triclinic C₁₈H₁₆CuNa₂O₁₆ (space group No. 2) by r2SCAN+rVV10 -> ΔHf -0.79 eV per atom
C16H9CrMnO7 (space group P-1) by r2SCAN+rVV10 -> ΔHf -0.35 eV per atom
monoclinic CoCu₂SeO₆ (space group No. 15) by r2SCAN+U -> ΔHf -0.81 eV per atom
cubic Pd₆Na₂P (space group No. 225) by r2SCAN -> ΔHf -0.40 eV per atom
YMg2GaGe2 (space group Pmc21) by r2SCAN -> ΔHf -0.41 eV per atom
triclinic Sn₂CoTb (space group No. 2) by r2SCAN -> ΔHf -0.40 eV per atom
InTaF6 (space group P1) by r2SCAN -> ΔHf -3.13 eV per atom
orthorhombic InMn₅Ti₆ (space group No. 71) by r2SCAN -> ΔHf -0.12 eV per atom
Ca3Zr3WN8 (space group R-3m) by r2SCAN -> ΔHf -1.48 eV per atom
trigonal AlMnNaF₆ (space group No. 163) by r2SCAN+U -> ΔHf -3.38 eV per atom
Na3CeCl7 (space group Cm) by r2SCAN+rVV10 -> ΔHf -2.17 eV per atom
monoclinic CrCoTlSe₃ (space group No. 11) by r2SCAN -> ΔHf -0.56 eV per atom
monoclinic Sn₃La₇ (space group No. 12) by r2SCAN -> ΔHf -0.63 eV per atom
Cs2TlAgBr6 (space group Fm-3m) by r2SCAN+rVV10 -> ΔHf -1.22 eV per atom
cubic Cu₆Sr₄F₁₉ (space group No. 197) by r2SCAN -> ΔHf -2.77 eV per atom
tetragonal ZnCo₂Si (space group No. 123) by r2SCAN -> ΔHf -0.27 eV per atom
CaCuO2 (space group P4/mmm) by r2SCAN+U -> ΔHf -2.05 eV per atom
monoclinic UCu₂Tl₂Te₄ (space group No. 12) by r2SCAN+rVV10 -> ΔHf -0.50 eV per atom
tetragonal Ga₄Cu₃NiLa₂ (space group No. 115) by r2SCAN -> ΔHf -0.49 eV per atom
hexagonal CrZrAs (space group No. 189) by r2SCAN -> ΔHf -0.75 eV per atom
monoclinic Ag₄Cu₂Sr₃ (space group No. 12) by r2SCAN -> ΔHf -0.18 eV per atom
monoclinic PdCoBr₄ (space group No. 15) by r2SCAN+U+rVV10 -> ΔHf -0.50 eV per atom
monoclinic Ga₂CaI₈ (space group No. 12) by r2SCAN+rVV10 -> ΔHf -0.89 eV per atom
trigonal AlPd₃Sc₂ (space group No. 164) by r2SCAN -> ΔHf -0.93 eV per atom
monoclinic Pd₇Te₃ (space group No. 12) by r2SCAN -> ΔHf -0.21 eV per atom
GeTe2 (space group Ibam) by r2SCAN+rVV10 -> ΔHf 0.01 eV per atom
orthorhombic SnNi₂Sc₆ (space group No. 71) by r2SCAN -> ΔHf -0.45 eV per atom
monoclinic C₁₀H₈BrN (space group No. 14) by r2SCAN+rVV10 -> ΔHf -0.01 eV per atom
monoclinic NpKRb₂O₄ (space group No. 12) by r2SCAN -> ΔHf -2.45 eV per atom
orthorhombic CuMg₁₄Ca (space group No. 38) by r2SCAN -> ΔHf 0.03 eV per atom
tetragonal Na₄SbI (space group No. 141) by r2SCAN+rVV10 -> ΔHf -0.81 eV per atom
tetragonal Au₄CuCa₂Si₃ (space group No. 115) by r2SCAN -> ΔHf -0.48 eV per atom